Compound	Symmetry	Case	Functional	Fermi-level DOS per atom [states/(eV atom)]
Mo	Im-3m, no. 229	random substitution of molybdenum by gallium, c = 12.0/100 per lattice site	r2SCAN on PBEsol geometries	0.55